Calculated properties

| formula | space group | system | theory | remark | result |
|---|---|---|---|---|---|
| ScGaSe2Te | Imm2, no. 44 | - | GGA-PBEsol | - | D(E) averaged from about 0.4 eV below to about 0.4 eV above EF 0.302 states/eV per atom; formation energy referenced to the Immm phases of Sc2Se2Te and Ga2Se2Te 74.67 meV per atom |
| GdVO4 | P4/nbm, no. 125 | -1% uniaxial strain along [110] | HISS | - | maximum local spin moment 6.953 Bohr magnetons; E_strained − E_unstrained 0.589 meV per atom; tension-positive uniaxial stress -1.579 GPa |
| YGaCO | R-3m, no. 166 | - | HSE12 | - | computed direct band gap 2.914 eV; directionally averaged hole effective mass (harmonic mean) 0.295 m₀; Voigt–Reuss–Hill shear modulus 107.6 GPa; Young's modulus (Voigt–Reuss–Hill average) 264.7 GPa; elastic modulus C11 326.9 GPa; elastic modulus C12 78.56 GPa |
| YSn2N3 | P-3m1, no. 164 | - | PET-OMat-S (machine-learned potential) | without LO-TO splitting | highest optical phonon frequency at Γ 468 cm⁻¹ |
| Ga3Al2N2Sb3 | R3m | - | SevenNet-l3i5 (machine-learned potential) | - | elastic modulus C11 46.79 GPa; elastic modulus C12 51.00 GPa; elastic modulus C13 42.67 GPa; elastic modulus C33 87.53 GPa; elastic modulus C44 10.63 GPa |
| RbKAuAs | P21/m, no. 11 | -1.5% biaxial strain in the (010) plane | SG4 | doubtful | average high-frequency dielectric constant 7.113; isotropically averaged refractive index n(λ → ∞) 2.667 |
| RbK2Bi | Fm-3m, no. 225 | - | DFT-LDA | - | computed energy gap 0.4 eV |
| Sc3Ga2Al2N7 | R-3m | on the lattice of Sc3In2Al2N7 | HSE06 hybrid DFT | - | computed direct band gap 2.171 eV |
| AlB3As4 | R3m, no. 160 | at 16 GPa | GFN1-xTB (tight binding) | - | D(E) averaged from about 0.2 eV below to about 0.2 eV above EF 0.087 states/eV per atom |
| CrFe2Pd2 | I4/mmm, no. 139 | - | PBEsol+SOC | doubtful: the result may owe much to the strain of another method's geometry | magnetic moment 0.6 Bohr magnetons per atom |
| V3Cu | Pm-3n, no. 223 | - | DFT-LDA | doubtful | Voigt–Reuss–Hill shear modulus 86.25 GPa; Young's modulus (Voigt–Reuss–Hill average) 227.7 GPa; elastic modulus C11 370.9 GPa; elastic modulus C12 131.2 GPa; elastic modulus C44 69.03 GPa; Hill-averaged Poisson ratio 0.320 |
| SrCu2SiSSe3 | P1, no. 1 | - | evGW@r²SCAN | - | computed energy gap 2.4 eV |